With scalar-relativistic LDA, we obtain for an isolated pair of neutral He and Hg atoms (lowest electronic state found, head-on collision, by centre-of-mass energy) (remark: not checked against measurements) a minimum internuclear distance at a collision energy of 1000 eV of 0.3082 Å and a minimum internuclear distance at a collision energy of 3000 eV of 0.1874 Å.

Calculations on the dissociation step *CH3CH → *CH3 + *CH on the (110) facet of W with RPBE//rev-vdW-DF2 yield an activation energy from the adsorbed reactant of 0.87 eV.

Calculations on the gas-phase dissociation SnMe3(CH2Ph) → SnMe2(CH2Ph) + CH3 with PBE0-D3(BJ)//ωB97X-D3(BJ) (remark: not checked against measurements) yield a BDE at 0 K of 2.83 eV.

With DFT-r2SCAN, we obtain for an O atom (of a hydroxyl; neighbours Zn at 1.95 Å (which has 4 O), In at 2.17 Å (4 O); H at 0.984 Å; 0.98 Å from the defect) at interstitial H (charge -1; as a hydroxyl; nearest metals Ga at 2.5 Å, Zn at 2.5 Å, In at 2.6 Å, In at 2.6 Å and Zn at 3.3 Å) in amorphous InGaZnO4 cooled from the melt at 3 K/ps (remark: such values missed their lab check; a learned potential made the glass; it may ionize in a larger cell; metals trap two of the electrons, and in HSE06 such forms are almost never as stable as charge +1) an oxygen-17 quadrupolar coupling C_Q of -4.40 MHz and an asymmetry η_Q of the quadrupole coupling tensor of 0.77.

With one-shot HSE06 on r2SCAN+rVV10 orbitals and geometries, we obtain for a substrate-free ZrO2 film 6 cation layers thick, cut parallel to the (001) plane of the non-polar Pbcn crystal (indexed on a 5.0 × 5.6 × 5.2 Å cell, with 1 H2O taken up on each face per 28 Å² cell) (remark: not checked against measurements; the Pbcn crystal isn't quite a minimum; it may have no barrier to the lower form; only metastable) a total energy referenced to the bulk monoclinic (P21/c) crystal and isolated H2O molecules at T = 0 K of 344.8 meV per cation.

With r2SCAN with semicore states, we obtain for a Ga atom (bonded to 4 O at 1.80 to 1.93 Å) in a-Ga2O3 (defect-free, quenched sample 2) (remark: such values missed their lab check; a learned potential made the glass) a nuclear quadrupole coupling constant C_Q of ⁷¹Ga of 21.3 MHz.

With DFT-r2SCAN, we obtain for monoclinic (P21/c) Hf0.5Zr0.5O2 with Ta on 6.25% of the cation sites and N on 3.12% of the anion sites (stress-free, one quasi-random Hf15Zr15Ta2O62N2 cell) (remark: not checked against measurements) a calculated band gap (counting any defect levels) of 3.9 eV.

Calculations on the reaction Si2H6(g) → SiH3* + SiH3* (dissociative adsorption; SiH3 goes to the As atom and SiH3 to the Si atom) at the two atoms of one dimer (bare Si and bare As) on otherwise H-covered Si(001)-2×1 (2.36 nm² cell) with transition-state theory on HSE06-D3(BJ)//r2SCAN+rVV10 (remark: r2SCAN+rVV10 missed its lab check on barriers) yield a log10 of the rate in s⁻¹ per unoccupied site for gas-phase reactant at 1 Torr crossing the barrier at 400 °C of 2.3, a log10 of the rate in s⁻¹ per unoccupied site for gas-phase reactant at 1 Torr crossing the barrier at 600 °C of 2.4, a log10 of the rate in s⁻¹ per unoccupied site for gas-phase reactant at 1 Torr crossing the barrier at 800 °C of 2.5, a log10 of the rate in s⁻¹ per unoccupied site for gas-phase reactant at 1 Torr crossing the barrier at 1000 °C of 2.6, a log₁₀ of the first-order rate constant for reaction from the adsorbed state, in s⁻¹, at 400 °C of 8.8 and a log₁₀ of the first-order rate constant for reaction from the adsorbed state, in s⁻¹, at 600 °C of 9.7.

Calculations on the point defect Ru_Ga in gallium arsenide (net spin 1 μB at charge 0 and 2 μB at charge -1) with DD-r2SCAN (remark: the spin is unsure; such barriers missed their lab check, and real ones can be far lower) yield a Marcus barrier for electron capture in charge state 0 of 0.02 eV and a Marcus hole-capture barrier, q = -1 of 1.41 eV.

Calculations on the N_O defect in a-In-Ga-Zn-O with a cation ratio of In:Ga:Zn = 5:1:3 (at an O site originally bonded to In at 2.07 Å, Zn at 2.15 Å, In at 2.23 Å, In at 2.34 Å) with DFT-HSE06 (remark: a learned potential made the glass; not checked against measurements, and a related check on crystals missed; a single hole may be bound too weakly; one site in one model; may include the glass's own relaxation) yield an E_CBM - E(+/0) of 0.70 eV, an E_CBM - E(0/-) of 0.13 eV, an E(+/0) - E_VBM of 1.53 eV and an E(0/-) - E_VBM of 2.10 eV.

With DFT-r2SCAN, we obtain for an O atom (bonded to 3 In and 1 Ga; to 2 In and 1 Ga without the defect; 2.67 Å from the defect) at interstitial H (charge -1; as H on metal; nearest metals Ga at 1.5 Å, In at 2.3 Å, In at 2.5 Å, In at 3.3 Å and Ga at 3.4 Å) in amorphous In-Ga oxide (In:Ga = 3:1) (remark: such values missed their lab check; a learned potential made the glass; usually not the lowest form at this charge; includes a lasting rearrangement of the glass) an oxygen-17 quadrupolar coupling C_Q of -3.69 MHz and an asymmetry η_Q of the quadrupole coupling tensor of 0.37.

With HSE06//r2SCAN+rVV10, we obtain for the reaction HCl(g) → HCl(surface, split or whole) on OH-terminated α-quartz SiO2(0001) (9.7 geminal OH per nm²) after uptake of 2.8 HCl per nm² (1.44 nm² cell) (remark: not checked against measurements) a mean differential reaction energy over the range from zero to this coverage of -0.16 eV and a coverage-averaged reaction energy, 1.4 nm⁻² → this coverage of -0.16 eV.